First-principles data

Formula, Space group, experiment, Method, Remark, Enthalpy of formation [eV per atom]
VSn2Se6, R-3, -, PET-OMat-S (machine-learned potential), not the ground state; doubtful: it includes the strain energy of another functional's geometry, -0.4
NbVW2Ti4C8, C2/m, -, MACE-MPA-0 (machine-learned potential), -, -0.6
FePSe, P21/c, -, MACE-MPA-0 (machine-learned potential), -, -0.4
Pd2Ni3GeSi3, Amm2, -, HSE, doubtful: it includes the strain energy of another functional's geometry, -0.4
RbCaVI6, P312, -, GGA-PBEsol, -, -1.2
galena (PbS), -, "formation enthalpy = -24 kcal/mol (galena, 298 K)", GGA-PBEsol, -, -0.6
In3GaSe4, Pm-3m, -, HSE, -, -0.4
TaSn3S6Se2, Pm, -, LDA, doubtful: it includes the strain energy of another functional's geometry, -0.6
MnCo4Ni4, I4/mmm, -, HSE, doubtful: it includes the strain energy of another functional's geometry, -0.1
MgSn3PbSe5, Cm, -, r²SCAN, -, -0.6
Nb12Al5SiC6, P-62m, -, MACE-MPA-0 (machine-learned potential), -, -0.6
PbCd3Se2Te2, Amm2, -, r²SCAN, -, -0.6
WPt3Cu2, P4/mmm, -, PET-OMAD-S (machine-learned potential), -, -0.2
Mg2Ge2Sb3As, C2, -, HSE, -, -0.2
ordered ZrTe0.5Se0.5, Pmc21, -, r²SCAN, -, -1.2
BaAuIn2Ge, I4mm, -, r²SCAN+SOC, -, -0.6